Task: estimate the transition-state theory on r2SCAN+rVV10 result for the reaction O-Al(iBu)2* + H → O-Al(iBu)* + isobutane (ligand's removal by a hydrogen atom; following O-H* + Al(iBu)3 → O-Al(iBu)2* + isobutane; the grafted Al is bonded to one O and one OH of the surface) on α-cristobalite SiO2(101) at a hydroxyl coverage of 4.9 nm⁻² (one OH per silanol Si) (lateral cell size 1.63 nm²) (remark: not checked against measurements; a lower path may exist).
Answer: log10 of the gas-surface reaction rate per available site (s⁻¹) at a reactant partial pressure of 1 Torr and 100 °C -4.5, log10 of the gas-surface reaction rate per available site (s⁻¹) at a reactant partial pressure of 1 Torr and 200 °C -2.6, log10 of the gas-surface reaction rate per available site (s⁻¹) at a reactant partial pressure of 1 Torr and 300 °C -1.3 and log10 of the gas-surface reaction rate per available site (s⁻¹) at a reactant partial pressure of 1 Torr and 400 °C -0.5

Task: estimate the transition-state theory on r2SCAN+rVV10 result for the etch step (*N)2Si(OH)2 + H2O(g) → (*N)Si(OH)3 + *NH (H2O breaking the Si-N back bond, with a neighbouring group of the surface as the proton's relay; once the site has reacted with 1 H2O) on amorphous Si3N4 with NH2 and NH surface densities of 4.3 and 4.3 nm⁻² (attack on the 1.74 Å bond of the Si with pre-reaction bonds to O (1.65, 1.66 Å) and N (1.74, 1.74 Å), in a cell of 1.16 nm²) (remark: this method missed its lab check on barriers; its edge-sharing tetrahedra may be unusually reactive; one patch of a glass that a learned potential made; one site of one small amorphous model; the surface is metastable, as it has a lower form).
Answer: log10 of the forward rate per vacant site (s⁻¹) from the gas at a reactant partial pressure of 1 Torr and 250 °C -3.2, log10 of the forward rate per vacant site (s⁻¹) from the gas at a reactant partial pressure of 1 Torr and 600 °C -0.7, log10 of the rate constant in s⁻¹ for reaction from the adsorbed state at 25 °C -8.9, log10 of the rate constant in s⁻¹ for reaction from the adsorbed state at 250 °C 0.8 and log10 of the rate constant in s⁻¹ for reaction from the adsorbed state at 600 °C 6.0